Computed values

We ran r²SCAN on an O atom (bonded to 2 Ga and 2 Zn; 2.77 Å from the defect) at an O vacancy holding one H (charge +1; as H on metal; the missing O was bonded to 1 Ga and 3 Zn; nearest metals Zn at 2.0 Å, Zn at 2.0 Å, Ga at 2.1 Å, Zn at 2.1 Å and Ga at 3.2 Å) in amorphous Ga-Zn oxide (Ga:Zn = 1:1) (remark: not checked against measurements; a learned potential made the glass; without the cell's charged background, about 0.2 eV higher per unit of positive charge; with the core hole its sign may differ) and found that its O 1s XPS binding energy shift (initial-state approximation) referenced to the mean of all O sites in the defect-free film is 0.34 eV and its initial-state oxygen 1s core-electron binding energy minus that of the same atom without the defect is -0.12 eV.

When Al0.75Sc0.25N with 6.25% cation-site Hf doping compensated by 2.08% cation-site vacancies in the layered-hexagonal (h-BN-type) phase, layers held planar (pinned to the wurtzite polymorph's (0001) surface mesh, biaxial in-plane strain of +1%, cation disorder from a single Al32Sc12Hf3N48 SQS) is calculated with PBEsol (remark: not checked against measurements), the relative energy (wurtzite film = 0) is 107.0 meV per formula unit.

We ran r²SCAN on HSE06 geometries on Ag on Zr's site in monoclinic ZrO2 (P21/c) (charge -2, spin 1/2, about C1 symmetry, nucleus: Ag with 4 O at 2.07 to 2.21 Å, part of the defect and with the most spin) (remark: transition-metal guests' couplings missed their lab check; the orbital term is left out, and may be large) and found that its a_iso(¹⁰⁷Ag) is 114 MHz and its axial component b of the ¹⁰⁷Ag hyperfine tensor (A∥ = A_iso + 2b) is 31.4 MHz.

When an interstitial H atom in zinc-blende GaP (charge +1, C3v symmetry, local vibrational mode: the 3rd highest of 4, 2-fold degenerate, in a phonon gap) is calculated with r²SCAN (remark: less sure, as it changed much with one k-point), the fraction of the mode's kinetic energy localized on the defect's H atom is 0.30, the kinetic energy fraction of the mode localized on a P neighbor at 1.42 Å from the defect H is 0.16, the mode kinetic energy fraction on the top contributor of 3 nearby P atoms is 0.08, the mode kinetic energy fraction on the 2nd-largest contributor of 3 nearby P atoms is 0.06, the mode kinetic energy fraction on the 3rd-largest contributor of 3 nearby P atoms is 0.06 and the fractional contribution to the mode kinetic energy from a Ga atom in the neighbourhood of the defect is 0.04.